Computed values

r2SCAN gives the (111) Ga15SbN16 surface in Im-3m, cubic (remark: perhaps lowered by a distortion) a surface energy γ of 0.73 J/m². r2SCAN gives the (0001) Hf5Al2C3 surface in R-3m, rhombohedral a surface energy γ of 2.07 J/m². r2SCAN predicts that the (21-30) ScAl2CON surface in P63mc, hexagonal has a surface energy γ of 2.17 J/m². r2SCAN predicts that the (116) Ca2Pt7GaP3 surface in I-4m2, tetragonal has a surface energy γ of 1.00 J/m². r2SCAN gives the (120) Ag2CuPS4 surface in Pmn21, orthorhombic a surface energy γ of 0.22 J/m². r2SCAN predicts that the (102) surface of Ca5Ge3 in I4/mcm has a surface energy γ of 0.80 J/m². r2SCAN gives the (05-54) surface of Ca4NiO6 in R-3c (no spin) a surface energy γ of 1.43 J/m². r2SCAN+U+rVV10 gives the (10-17) NiGeO3 surface in R-3, rhombohedral a surface energy γ of 1.52 J/m². r2SCAN gives the (01-12) surface of Th2Zn17-type Sm2Fe15Al2 in R-3m a surface energy γ of 1.94 J/m². r2SCAN gives the (010) epsilon-oxovanadium(V) phosphate surface in Cc, monoclinic a surface energy γ of 0.93 J/m². r2SCAN predicts that the (110) surface of CaMgCu4 in F-43m has a surface energy γ of 1.17 J/m². r2SCAN predicts that the (010) MoTc2B surface in Cmcm, orthorhombic has a surface energy γ of 2.93 J/m².